Crystal	Functional	Remark	Result	lab value
P-3m1 Er2O2Se(01-11) on P4/nmm BiOF(001)	r2SCAN+rVV10	-	work of interfacial separation 1.09 J/m2; shortest film–substrate distance 2.31 Å; interfacial dipole shift 0.74 eV	-
LiOH homobilayer	r2SCAN+rVV10	-	interlayer separation energy 0.303 J/m2; in-plane interlayer spring constant per unit area (k∥) 6.0 GPa/nm; spacing between the closest atomic planes of the two layers 0.581 Å	-
NiSi2(110) on top of SiC(110) [F-43m]	r2SCAN+rVV10	this method failed a lab check: work of separation	work of interfacial separation 2.64 J/m2	-
TaN(10-10) [P-6m2] on top of Fe3Al2Si3(001)	r2SCAN+rVV10	this method failed a lab check: work of separation	work of interfacial separation 2.30 J/m2	-
RuB2(210) covered by TiAl(101)	r2SCAN+rVV10	this method failed its lab check	work of separation (WoS) 3.96 J/m2; effective work of adhesion min(W_sep, 2γ_metal) 3.96 J/m2; Young's contact angle 21 deg	-
P42/nmc Nb4O5(101) on P-3m1 SrMg2As2(10-11)	r2SCAN+rVV10	this method failed a lab check: work of separation	work of interfacial separation 1.66 J/m2	-
Ge2ON2(110) on top of BiGaO3(001)	r2SCAN+rVV10	-	work of interfacial separation 1.85 J/m2; shortest film–substrate distance 1.80 Å; interfacial dipole shift 0.58 eV	-
MgGeO3(010) on top of InVO4(001)	r2SCAN+rVV10	-	work of interfacial separation 1.71 J/m2; shortest film–substrate distance 1.89 Å; interfacial dipole shift 0.88 eV	-
Ta2C(01−12) covered by Ca(111)	r2SCAN+rVV10	-	work of separation (WoS) 2.12 J/m2; effective work of adhesion min(W_sep, 2γ_metal) 1.12 J/m2; Young's contact angle 0 deg; interlayer distance at the interface 2.11 Å	-
InSe(0001) [P63/mmc] on top of BeSe(110)	r2SCAN+rVV10	-	work of interfacial separation 0.22 J/m2; shortest film–substrate distance 3.65 Å; interfacial dipole shift 0.01 eV	-
diamond-type C(001) covered by Pt(111)	r2SCAN+rVV10	this method failed its lab check	work of separation (WoS) 4.37 J/m2; effective work of adhesion min(W_sep, 2γ_metal) 4.20 J/m2	Pt on C (graphite): work of adhesion = 1.83 J/m² (2073 K, liquid metal, contact angle)
TiB2(10-11) on top of BiSe2(100)	r2SCAN+rVV10	this method failed a lab check: work of separation	work of interfacial separation 2.09 J/m2	-
Fm-3m Au(111) on F-43m InAs(111)A	r2SCAN+rVV10	this method failed a lab check: work of separation	work of interfacial separation 1.37 J/m2	-
K2PtS2(011) on top of WS2(0001)	r2SCAN+rVV10	-	work of interfacial separation 0.38 J/m2; shortest film–substrate distance 3.22 Å; interfacial dipole shift -1.19 eV	-
Pm-3m YZn(100) on Pnma Cr3C2(001)	r2SCAN+rVV10	-	work of interfacial separation 3.30 J/m2; shortest film–substrate distance 2.16 Å; contact potential difference (CPD) -0.49 eV	-
NiF2(110) on top of ZnPdF6(12-32)	r2SCAN+rVV10	-	work of interfacial separation 0.91 J/m2; shortest film–substrate distance 1.94 Å; interfacial dipole shift -0.30 eV	-